Q: What does DFT (r2SCAN) give for a (510)-oriented surface of monoclinic Ag<sub>7</sub>Al<sub>3</sub> (space group C2/m, No. 12)?
A: The vacuum work function is 4.6 eV.

Q: What does DFT (r2SCAN) give for monoclinic Sc<sub>4</sub>GeTe<sub>3</sub> (space group P2/c, No. 13)?
A: The crystallographic density D<sub>x</sub> is 5.37 g/cm3, the energy relative to competing phases is 9 meV/atom, the cohesion energy is 4.62 eV atom⁻¹ and the density of states at the Fermi energy is 0.47 per eV per atom.

Task: estimate the DFT (r2SCAN) result for a (301)-oriented surface of cubic Y<sub>12</sub>Ni<sub>6</sub>Pb (space group Im-3, No. 204).
Answer: surface energy σ 1.3 J m-2

Q: What does DFT (r2SCAN) give for SrPd2Zn3 (space group P6/mmm)?
A: The ρ(300 K) for 8 nm × 8 nm wire from r2SCAN is 14.1 uOhm cm.

Q: What does r2SCAN, at 300 K with vibrations give for monoclinic LuMoO<sub>4</sub> (space group C2/c, No. 15)?
A: The r2SCAN volume at 300 K including vibrational effects is 11.84 Å³/atom.

Q: What does hybrid DFT (HSE06) give for tetragonal BiScO<sub>4</sub> (space group I4<sub>1</sub>md, No. 109)?
A: The V/N is 13 Å³/atom.

Task: estimate the r2SCAN+rVV10 result for tetragonal BaSn<sub>2</sub>Bi (space group P4/mmm, No. 123).
Answer: shear modulus G 22 GPa and modulus of elasticity in tension 57 GPa

Task: estimate the r2SCAN+U result for tetragonal CrSnAsO<sub>6</sub> (space group P4<sub>2</sub>nm, No. 102).
Answer: E<sub>f</sub> -1.9 eV atom⁻¹